| crystal | system | functional | remark | result |
|---|---|---|---|---|
| clean (111) facet of Cu | reaction [C6H6N]* + TiI4 → I* + [C6H6N]TiI3 at a full inhibitor layer of aniline (bound by aniline → C6H6N* + ½ H2; 5.4 per nm²), cell footprint 1.48 nm² | rev-vdW-DF2//r2SCAN+rVV10 | not checked against measurements; a lower path may exist; from a constrained structure, not a true saddle | transition-state energy relative to the separated reactants 5.92 eV; activation barrier from the adsorbed state 6.36 eV |
| amorphous WO3 surface bearing 4.1 OH groups per square nanometer, a model of the native oxide on W metal | reaction O-[C5H13O2Si]* + MoCl5 → O-MoCl4* + [C5H13O2Si]Cl at a full inhibitor layer of trimethoxy(propyl)silane (bound by Si(nPr)(OMe)3 + H* → SiC5H13O2* + CH4O; 2.0 per nm²), less one molecule per cell,, cell footprint 1.46 nm² | rev-vdW-DF2//r2SCAN+rVV10 | not checked against measurements; an unconfirmed saddle; one patch of a glass that a learned potential made | transition-state energy relative to the separated reactants 0.60 eV; activation barrier from the adsorbed state 1.46 eV |
| clean (111) facet of Rh | reaction MoCl5 → MoCl4* + Cl* at a full inhibitor layer of butanethiol (bound by BuSH → C4H9S* + ½ H2; 7.0 per nm²), cell footprint 0.99 nm² | optB88-vdW//r2SCAN+rVV10 | not checked against measurements; a structure isn't fully relaxed; a surface atom is drawn up, over an unknown barrier; from a constrained structure, not a true saddle; its electronic state is in doubt; r2SCAN+rVV10's magnetism here may be an artefact | transition-state energy relative to the separated reactants 3.63 eV; TS energy on the inhibited surface relative to that on the uninhibited surface, each at its best site 7.71 eV |
| bare (010) surface plane of NiSi (Pnma indexing, shortest cell edge along b) | reaction [C6H5N]H* + Hf(NMe2)4 → [C6H5N]Hf(NMe2)3* + HNMe2 (Hf(NMe2)4 = tetrakis(dimethylamido)hafnium) at a full inhibitor layer of aniline (bound by aniline → C6H6N* + H*; 2.7 per nm²), less one molecule per cell,, cell footprint 1.13 nm² | rev-vdW-DF2//r2SCAN+rVV10 | not checked against measurements; the slab has a lower form | transition-state energy relative to the separated reactants -0.43 eV; activation barrier from the adsorbed state 0.57 eV; final-state energy with products adsorbed, relative to reactants at infinite separation -1.20 eV; E(separated products) − E(separated reactants) -1.39 eV |
| methylated amorphous SiO2 with 2.8 Si-CH3/nm² and 1.4 OH/nm² (model of SiOCH) | reaction O-[C3H9Si]* + Cu(hfac)2 → O-Cu(hfac)* + [C3H9Si]hfac (Cu(hfac)2 = bis(hexafluoroacetylacetonato)copper) at a full inhibitor layer of (dimethylamino)trimethylsilane (bound by SiMe3(NMe2) + H* → SiC3H9* + C2H7N; 0.7 per nm²), cell footprint 1.45 nm² | r2SCAN+rVV10 | not checked against measurements; an unconfirmed saddle; one patch of a glass that a learned potential made; the slab may have a lower form | transition-state energy relative to the separated reactants 0.94 eV |
| amorphous Al2O3 surface with an OH density of 7.2 nm⁻² | reaction O-H* + MoO2Cl2 → O-MoO2Cl* + HCl at a full inhibitor layer of butylsilane (bound by SiH3(nBu) + H* → SiC4H11* + H2; 2.7 per nm²), cell footprint 1.11 nm² | ωB97M-V//r2SCAN+rVV10 | not checked against measurements; one patch of a glass that a learned potential made; the slab has a lower form | transition-state energy relative to the separated reactants -0.37 eV; activation barrier from the adsorbed state 0.46 eV; final-state energy with products adsorbed, relative to reactants at infinite separation -0.79 eV; E(separated products) − E(separated reactants) -0.34 eV |
| bare TiN(100) | reaction [C6H6N]* + SiH3(NSi2H6) → NSi2H6* + [C6H6N]SiH3* at a full inhibitor layer of aniline (bound by aniline → C6H6N* + ½ H2; 4.5 per nm²), less one molecule per cell,, 1.78 nm² cell | optB88-vdW//r2SCAN+rVV10 | not checked against measurements; an unconfirmed saddle | transition-state energy relative to the separated reactants 0.65 eV; activation barrier from the adsorbed state 1.79 eV |
| clean (0001) facet of Ru | reaction Ru(EtCp)(dmpd) → C14H19Ru* + H* (by C-H scission; Ru(EtCp)(dmpd) = (2,4-dimethylpentadienyl)(ethylcyclopentadienyl)ruthenium) at a full inhibitor layer of ethanol (bound by EtOH → C2H5O* + ½ H2; 5.7 per nm²), less one molecule per cell,, cell footprint 1.57 nm² | optB88-vdW//r2SCAN+rVV10 | not checked against measurements; the inhibitors move aside, over an unknown barrier | transition-state energy relative to the separated reactants 0.78 eV; activation barrier from the adsorbed state 1.57 eV; TS energy on the inhibited surface relative to that on the uninhibited surface, each at its best site 1.83 eV; final-state energy with products adsorbed, relative to reactants at infinite separation -0.12 eV |
| wurtzite CoO(0001) with 5.7 bridging OH per nm² (a model of native cobalt oxide) | reaction Ru(tmm)(CO)3 → Ru(tmm)(CO)2* + CO (Ru(tmm)(CO)3 = tricarbonyl(trimethylenemethane)ruthenium) at a full inhibitor layer of butanethiol (bound by BuSH + OH* → C4H9S* + H2O; 5.7 per nm²), less one molecule per cell,, cell footprint 1.40 nm² | HSE06-D3(BJ)//r2SCAN+rVV10 | not checked against measurements; a higher saddle may lie on the way | transition-state energy relative to the separated reactants 2.92 eV; activation barrier from the adsorbed state 3.38 eV; TS energy on the inhibited surface relative to that on the uninhibited surface, each at its best site 1.73 eV |
| GaN(0001) with 0.75 ML OH + 0.25 ML H2O on the surface Ga atoms | reaction O-H* + HfCl4 → O-HfCl3* + HCl, cell footprint 1.05 nm² | rev-vdW-DF2//r2SCAN+rVV10 | r2SCAN+rVV10 missed its lab check on barriers; a lower path may exist; other bonds change too; the polar slab has an unscreened field; the slab has a lower form | transition-state energy relative to the separated reactants -1.38 eV; max ΔE‡ from a minimum on the path 0.43 eV |
| clean (110) facet of W | reaction Zr(NMe2)4 → C8H23N4Zr* + H* (by C-H scission; Zr(NMe2)4 = tetrakis(dimethylamido)zirconium) at a full inhibitor layer of aniline (bound by aniline → C6H6N* + ½ H2; 2.7 per nm²), less one molecule per cell,, cell footprint 1.48 nm² | optB88-vdW//r2SCAN+rVV10 | not checked against measurements | transition-state energy relative to the separated reactants -0.41 eV; TS energy on the inhibited surface relative to that on the uninhibited surface, each at its best site 2.67 eV; final-state energy with products adsorbed, relative to reactants at infinite separation -1.51 eV |
| clean NiAl(110) | reaction HfCl4 → HfCl3* + Cl* at a full inhibitor layer of butanethiol (bound by BuSH → C4H9S* + ½ H2; 6.5 per nm²), cell footprint 0.92 nm² | r2SCAN+rVV10 | not checked against measurements; an inhibitor lifts off the surface, over an unknown barrier; from a constrained structure, not a true saddle; includes a rearrangement of the surface; its electronic state is in doubt; the inhibitors move aside, over an unknown barrier | transition-state energy relative to the separated reactants 2.77 eV; activation barrier from the adsorbed state 3.10 eV; TS energy on the inhibited surface relative to that on the uninhibited surface, each at its best site 3.94 eV |
| clean (111) facet of Pt | reaction MoCl5 → MoCl4* + Cl* at a full inhibitor layer of butylphosphonic acid (bound by BuPO3H2 → PC4H10O3* + ½ H2; 4.8 per nm²), cell footprint 1.67 nm² | optB88-vdW//r2SCAN+rVV10 | not checked against measurements; the inhibitors move aside, over an unknown barrier; the top may be a constrained point on the way into the layer | transition-state energy relative to the separated reactants 1.56 eV; TS energy on the inhibited surface relative to that on the uninhibited surface, each at its best site 3.90 eV |
| hydroxyl-covered (-111) face of monoclinic-phase HfO2 with 2.3 singly coordinated and 2.3 bridging OH species per nm² | reaction O-[C3H9Si]* + Hf(NMe2)4 → O-Hf(NMe2)3* + [C3H9Si]NMe2 (Hf(NMe2)4 = tetrakis(dimethylamido)hafnium) at a full inhibitor layer of (dimethylamino)trimethylsilane (bound by SiMe3(NMe2) + H* → SiC3H9* + C2H7N; 3.1 per nm²), cell footprint 1.31 nm² | HSE06-D3(BJ)//r2SCAN+rVV10 | not checked against measurements; from a constrained structure, not a true saddle | transition-state energy relative to the separated reactants 2.79 eV; activation barrier from the adsorbed state 3.54 eV |
| clean (110) facet of Mo | reaction MoF6 → MoF4* + F* + F* at a full inhibitor layer of acetic acid (bound by AcOH → C2H3O* + O* + ½ H2; 3.9 per nm²), less one molecule per cell,, cell footprint 1.54 nm² | rev-vdW-DF2//r2SCAN+rVV10 | not checked against measurements; from a constrained structure, not a true saddle; other bonds change too | transition-state energy relative to the separated reactants -1.48 eV |
| hydroxylated (-111) surface of monoclinic ZrO2, with 4.5 bridging OH groups per nm² | reaction O-H* + HfCl4 → O-HfCl3* + HCl at a full inhibitor layer of acetic acid (bound by AcOH + OH* → C2H3O2* + H2O; 4.5 per nm²), less one molecule per cell,, cell footprint 1.33 nm² | r2SCAN+rVV10 | not checked against measurements | transition-state energy relative to the separated reactants -1.58 eV; activation barrier from the adsorbed state 0.71 eV; TS energy on the inhibited surface relative to that on the uninhibited surface, each at its best site 0.78 eV; final-state energy with products adsorbed, relative to reactants at infinite separation -1.67 eV; E(separated products) − E(separated reactants) -0.97 eV |
| amorphous Si3N4 with surface densities of 4.3 NH2 and 4.3 NH per nm² | reaction Ru(tmm)(CO)3 → Ru(tmm)(CO)2* + CO (Ru(tmm)(CO)3 = tricarbonyl(trimethylenemethane)ruthenium) at a full inhibitor layer of 1,2-ethanedithiol (bound by ethanedithiol + NH2* → C2H5S2* + NH3; 3.4 per nm²), cell footprint 1.16 nm² | rev-vdW-DF2//r2SCAN+rVV10 | not checked against measurements; its edge-sharing tetrahedra may be unusually reactive; one patch of a glass that a learned potential made; the reference layer relaxed to a lower form; the slab has a lower form | transition-state energy relative to the separated reactants 1.99 eV; TS energy on the inhibited surface relative to that on the uninhibited surface, each at its best site 1.00 eV; final-state energy with products adsorbed, relative to reactants at infinite separation 1.92 eV; E(separated products) − E(separated reactants) 1.81 eV |
| bare Co(0001) | reaction [C6H5N]H* + CoCp(CO)2 → [C6H5N]Co(CO)2* + CpH (CoCp(CO)2 = dicarbonyl(cyclopentadienyl)cobalt) at a full inhibitor layer of aniline (bound by aniline → C6H6N* + ½ H2; 2.0 per nm²), less one molecule per cell,, 1.47 nm² cell | r2SCAN+rVV10 | not checked against measurements; other bonds change too | transition-state energy relative to the separated reactants -1.07 eV; activation barrier from the adsorbed state 1.66 eV; final-state energy with products adsorbed, relative to reactants at infinite separation -2.12 eV |
| amorphous InGaZnO4 surface with an OH density of 6.9 nm⁻² | reaction O-H* + MoF6 → O-MoF5* + HF (with that O pulled off the surface in the product's settled form), cell footprint 1.16 nm² | optB88-vdW//r2SCAN+rVV10 | r2SCAN+rVV10 missed its lab check on barriers; one patch of a glass that a learned potential made; other bonds change too; the slab has a lower form | transition-state energy relative to the separated reactants -0.96 eV |
| bare CoSi2(111), ending in a Si-Co-Si trilayer | reaction [C4H9S]* + HfCl4 → Cl* + [C4H9S]HfCl3 at a full inhibitor layer of butanethiol (bound by BuSH → C4H9S* + H*; 3.6 per nm²), less one molecule per cell,, 1.10 nm² cell | optB88-vdW//r2SCAN+rVV10 | not checked against measurements | transition-state energy relative to the separated reactants -0.33 eV; activation barrier from the adsorbed state 0.49 eV; final-state energy with products adsorbed, relative to reactants at infinite separation -0.40 eV; E(separated products) − E(separated reactants) 1.11 eV |
| hydroxylated rutile SnO2(110), with 4.7 terminal OH and 4.7 bridging OH per nm² | reaction O-[C3H9Si]* + HfCl4 → O-HfCl3* + [C3H9Si]Cl at a full inhibitor layer of (dimethylamino)trimethylsilane (bound by SiMe3(NMe2) + H* → SiC3H9* + C2H7N; 2.3 per nm²), less one molecule per cell,, 1.29 nm² cell | r2SCAN+rVV10 | not checked against measurements; from a constrained structure, not a true saddle; sensitive to the slab's thickness | transition-state energy relative to the separated reactants 0.64 eV; activation barrier from the adsorbed state 2.50 eV |
| OH-terminated wurtzite ZnO(0001) with a bridging hydroxyl density of 5.6 nm⁻² | reaction [C6H6N]* + MoO2Cl2 → Cl* + [C6H6N]MoO2Cl at a full inhibitor layer of aniline (bound by aniline + OH* → C6H6N* + H2O; 4.9 per nm²), less one molecule per cell,, cell footprint 1.44 nm² | rev-vdW-DF2//r2SCAN+rVV10 | not checked against measurements; an unconfirmed saddle; the polar slab has an unscreened field | transition-state energy relative to the separated reactants -0.22 eV; activation barrier from the adsorbed state 0.07 eV |
| Si(100)-(2×1), with one H on each dimer atom, carrying the product of Si-H* + MoO2Cl2 → Si-MoO2Cl* + HCl (with one of its O inserted into a bond of the surface) | reaction MoOCl(μ-O)* + H2 → MoHO(μ-O)* + HCl, 1.18 nm² cell | optB88-vdW//r2SCAN+rVV10 | not checked against measurements; a barrierless path may exist; a lower path may exist; a spin crossing wasn't calculated; a structure isn't fully relaxed; the precursor's own reaction is doubtful | transition-state energy relative to the separated reactants 1.24 eV |